C4H11NO3S (P21/c) was studied in r2SCAN+rVV10, where its electron effective mass equals 1.90 m_0.
OsPaCrO6 (P-31c) was studied in DFT-r2SCAN, where its average spin moment per Cr atom including induced moments equals 2.87 Bohr magnetons and its average spin moment per Os atom including induced moments equals 1.87 Bohr magnetons.
Na2MnU2(C2O4)6·4H2O (P-1) was studied in r2SCAN+U shifted to the HSE06 gap, where its long-wavelength refractive index equals 1.67, its ion-clamped dielectric constant equals 2.78, its RI at 589 nm equals 1.69, its birefringence Δn at long wavelengths equals 0.074, its double refraction for 589 nm light equals 0.085 and its constringence equals 33.
Y2LaTe4 (Cmcm) was studied in r2SCAN+rVV10, where its V/N equals 33.1 Å³ per atom.
CeSF (P4/nmm) was studied in DFT-r2SCAN, where its band gap pressure coefficient equals -66.4 meV/GPa, its calculated band-gap deformation potential dE_g/d ln V equals 6.60 eV, its calculated slope of the minimum direct gap vs. ln(V/V0) equals 6.60 eV, its logarithmic derivative of the magnetic moment with respect to volume equals 0.09 and its bulk modulus (K) equals 99.4 GPa.
Rb2KSnF6 (R-3m) was studied in DFT-r2SCAN, where its Vzz(K) equals -0.62 ×10²¹ V/m², its asymmetry parameter η of the K EFG tensor equals 0.00, its magnitude of e²qQ/h at the K site equals 0.899 MHz and its highest nuclear quadrupole resonance frequency of potassium equals 0.450 MHz.
BaCaPd2P2 (P-3m1) was studied in DFT-r2SCAN, where its E_form equals -1.09 eV/atom.
Within DFT-r2SCAN, Mn4YBaP4 (P4/mmm) is found to have an E_form of -0.97 eV/atom.